DFT results

At the r²SCAN level, a pair made of a Cl-on-S substitution and a N-on-S substitution in 2H-MoS2 (space group P6_3/mmc, hexagonal) (2H polytype, at the measured lattice, charge 0) (remark: such values missed their lab check, which had only other elements) shows an initial-state Mo 3d binding-energy shift from the perfect crystal (mean over 3 atoms 1.8 Å from the defect's centre) of 0.27 eV, an initial-state S 2p binding-energy shift from the perfect crystal (mean over 5 atoms 3.4 Å from the defect's centre) of 0.01 eV, an initial-state S 2p binding-energy shift from the perfect crystal (mean over 6 atoms 3.7 Å from the defect's centre) of 0.01 eV and an initial-state Mo 3d binding-energy shift from the perfect crystal (mean over 5 atoms 4.9 Å from the defect's centre) of -0.04 eV.